DFT results

At the r²SCAN+rVV10 level, a freestanding Hf0.5Zr0.5O2 membrane with (101) faces and 6 cation layers, derived from the tetragonal P42/nmc polymorph (indexed on a 3.6 × 3.6 × 5.2 Å cell, Hf and Zr in alternate planes, 1×2 cell, bare, doped with 2 La for Hf and 1 O vacancy per 90 Å² cell, dopants in the second cation layer at the face with the lower vacuum level before doping) (remark: this method missed its lab check; the doped film is only metastable with the dopants in the middle) shows an energy of segregation from the slab's innermost layers (negative when energetically favourable) of -0.609 eV per La. According to r²SCAN on r²SCAN+rVV10 geometries, a freestanding (001)-oriented antipolar Pbca ZrO2 thin film with a thickness of 6 cation layers (Miller indices referred to the 10.1 × 5.3 × 5.1 Å cell, unpassivated, 1 La_Zr + 1 H_i per 53 Å² surface cell, dopants in the second cation layer) (remark: the same calculation in r2SCAN+rVV10 missed its lab check; includes a rearrangement of a face with the dopants in the middle) has an energy of segregation from the slab's innermost layers (negative when energetically favourable) of -1.058 eV per La.